DFT results

Crystal	Symmetry	System	Functional	Remark	Migration barrier for O²⁻ by vacancies along the easiest path [eV]
KCoO2	P4/nmm	ion: O, by: vacancy, charge: -2, directions: 1	r²SCAN+U (on a learned potential's structures, which DFT didn't relax again where its forces were small, with any size correction from that potential's own relaxations)	here with no correction for the supercell's size	1.47